Calculated properties

When BaRuTeO6 (P312) is calculated with r2SCAN meta-GGA (remark: the magnetic order is undecided), the magnetic moment per atom is 0.0 μ_B/atom.
When Sc2O (P-3m1) is calculated with r2SCAN meta-GGA, the magnetic moment per atom is 0.0 μ_B/atom.
We ran r²SCAN+U on LiFeTiO4 (Imma) and found that its magnetic moment per atom is 0.0 μ_B/atom. In the lab, LiFeTiO4 (spinel, Fd-3m) shows a saturation moment per atom of 0.02 μB (quenched from 1000 °C).
When La2BiTe (I41/amd) is calculated with r2SCAN meta-GGA, the magnetic moment per atom is 0.0 μ_B/atom.
When Ni3ZnSi2 (P1) is calculated with r2SCAN meta-GGA, the magnetic moment per atom is 0.0 μ_B/atom.
When Bi₂SbSe₃ (P3̄m1, No. 164) is calculated with r²SCAN+D4, the magnetic moment per atom is 0.0 μ_B/atom.
We ran HSEsol on InAl₂N₃ (Cmc2₁, No. 36) and found that its magnetic moment per atom is 0.0 μ_B/atom.
When Zn16ZrSi7O32 (I-4) is calculated with r²SCANh, the magnetic moment per atom is 0.0 μ_B/atom.
We ran r²SCAN+rVV10 on HfSnTe4 (Cmc21) and found that its magnetic moment per atom is 0.0 μ_B/atom.
We ran r²SCANh on Y₇GaNb₈O₃₂ (P1, No. 1) and found that its magnetic moment per atom is 0.0 μ_B/atom.
When DyMg₂Cu₉ (P6₃/mmc, No. 194) is calculated with r2SCAN meta-GGA (remark: 4f moments left out), the magnetic moment per atom is 0.0 μ_B/atom.
When In₂AsTe (P4/mmm, No. 123) is calculated with r2SCAN meta-GGA, the magnetic moment per atom is 0.0 μ_B/atom.